First-principles data

Within r²SCAN+rVV10 with HSE06 band edges, interstitial hydrogen (H_i) in NbCu2KSe4 (Ama2) is found to have a transition level ε(-/+) measured from the VBM of 1.18 eV and a transition level ε(-/+) measured down from the CBM of 1.03 eV.
Within r2SCAN meta-GGA, VSrN2(100) surface (P2_1/c) (top layer Sr, then N) is found to have a work function of 1.93 eV.
Ni3Ta2S8(010) surface (Pbam) (top layer S, then Ni and S, from the bulk band edges) was studied in HSE06 hybrid DFT, where its electron affinity equals 5.21 eV.
Within DD-RSH-CAM, niobium replacing zirconium (Nb_Zr) in TiZrPb2O6 (R3m) is found to have a transition level ε(-/+) measured from the VBM of 3.24 eV and a transition level ε(-/+) measured down from the CBM of 1.12 eV.
Within r2SCAN meta-GGA, Sc3YO(001) surface (P2_1/c) (top layer Sc2O, then YSc) is found to have a work function of 2.89 eV.
An oxygen self-interstitial (O_i) in thoreaulite (Ta2SnO6) (growth conditions giving the lowest defect formation energy) was studied in r²SCAN with HSE06 band edges (remark: further charges may be stable), where its defect formation enthalpy with the Fermi energy at midgap equals 2.13 eV.
AlK2F5(101) surface (P4/mmm) (top layer 2 F, then KAl, from the bulk band edges) was studied in r2SCAN meta-GGA, where its electron affinity equals 1.09 eV.
The calcium–vacancy complex (Ca_Y–V_Y) in cubic Y2O3 was studied in r2SCAN meta-GGA (remark: Ca_Y–v_Y(-4) may not be converged), where its complex binding energy (Ca_Y^- + V_Y^3- ⇌ (Ca_Y–V_Y)^4-, isolated defects minus complex) equals -0.93 eV.
Within r²SCAN with HSE06 band edges, sodium replacing barium (Na_Ba) in palmierite-type Ba3P2O8 (6c (0, 0, 0.21)) is found to have a free-to-bound emission linewidth at 300 K (electron capture in charge state 0) of 0.80 eV.
Within HSE06 hybrid DFT, Ba on Rb's site in Rb2TbScTe4 (P2/m) (site 1e at 0.5 0.5 0) (remark: 4f levels left out) is found to have a transition level ε(0/+) measured from the VBM of 1.66 eV and a transition level ε(0/+) measured down from the CBM of 0.05 eV.
Within r²SCAN+rVV10, a configurationally random alloy of Hg0.633Pd0.367Se (F-43m) (remark: The cell didn't keep the structure that is given, since its atoms moved up to 1.7 Å from their sites and it was strained by 10%, so its values are those of a distorted form) is found to have an average volume per atom of 24.5 A^3/atom.
Within HSE06 hybrid DFT, CuSbS3(11-20) surface (R-3) (top layer S, then 2 S and Cu2Sb2, from the bulk band edges) is found to have an ionisation energy of 6.44 eV.
Within HSE06 hybrid DFT, antisite indium on the molybdenum sublattice (In_Mo) in Mo2InBi3O12 (C2/c) is found to have a transition level ε(+/3+) measured from the VBM of 0.23 eV, a transition level ε(+/3+) measured down from the CBM of 3.72 eV, a transition level ε(0/+) measured from the VBM of 0.67 eV and a transition level ε(0/+) measured down from the CBM of 3.29 eV.
Within r2SCAN meta-GGA, Ge on Al's site next to interstitial N in wurtzite AlN (P63mc) (remark: the host may rearrange around Ge_Al–N_i(-4); Ge_Al–N_i(-4) may not be converged) is found to have a metastable transition level ε(4-/3-) measured from the VBM of 4.42 eV.
In3Y7N2(001) surface (Cmmm) (top layer Y5N2, then Y2In3) was studied in r2SCAN meta-GGA, where its work function equals 3.27 eV.
Within r2SCAN meta-GGA, SnPtSe(010) surface (Pca2_1) (top layer Se, then Pt) is found to have an E_surf of 0.57 J/m2.